DFT results

formula, symmetry, system, method, remark, D_SS [MHz], magnitude of the zero-field splitting parameter E (spin-spin contribution only) [MHz]
4H-SiC, P63mc, "Cl on C's site next to a vacancy of Si, 4H polytype, charge +1, spin 1, on the hexagonal site of Si and the quasi-cubic site of C, about Cs symmetry", r²SCAN on HSE06 geometries, such values missed their lab check; not corrected for spin contamination, 1942, 358